Calculated properties

B4 Ni5 Th2 [No. 12] by r²SCAN => B_0 171 GPa
La2 S5 Zr1 [No. 62] by r²SCAN => B_0 79 GPa
Li4 O5 U1 [No. 87] by r²SCAN => B_0 88 GPa
F1 Gd1 Se1 [No. 129] by r²SCAN => B_0 98 GPa
As1 S2 Sb2 [No. 12] by r2SCAN+D4 => B_0 32 GPa
Al2 Fe1 U1 [No. 63] by r²SCAN => B_0 102 GPa
O8 Te3 Zn2 [No. 15] by r²SCAN => B_0 47 GPa
O1 Sr3 Te2 [No. 62] by r²SCAN => B_0 37 GPa
Ba1 Cu1 Ga2 [No. 63] by r2SCAN+rVV10 => B_0 55 GPa
O6 Sb1 Ta1 Ti1 [No. 9] by r2SCAN+U => B_0 121 GPa
Ga2 Mg2 S4 Se1 [No. 164] by r2SCAN+rVV10 => B_0 46 GPa
LiZr2N3 [Immm] by r²SCAN => B_0 189 GPa
Ru2NbAl [Fm-3m] by r²SCAN => B_0 249 GPa
C4 O2 S4 [No. 14] by r2SCAN+rVV10 => B_0 13 GPa
half-Heusler NbFeSb by r²SCAN => B_0 179 GPa
Ag1 Al5 Sc1 [No. 123] by r²SCAN => B_0 90 GPa